DFT results

According to r²SCAN, a Ga atom (neighbours O at 1.81, 1.82, 1.84 and 1.93 Å; nearest metal Ga at 2.90 Å; 2.45 Å from the defect) at interstitial H (charge +1; as a hydroxyl; nearest metals Ga at 2.5 Å, Zn at 2.5 Å, Ga at 2.7 Å, Ga at 3.4 Å and In at 3.4 Å) in amorphous InGaZnO4 (cooled at 270 K/ps) (remark: not checked against measurements; a learned potential made the glass; without the cell's charged background, about 0.2 eV higher per unit of positive charge; with the core hole its sign may differ) has an initial-state chemical shift of the Ga 1s binding energy from its mean in the defect-free film of 0.47 eV and an initial-state chemical shift of the Ga 1s XPS binding energy from the same atom's defect-free value of 0.69 eV.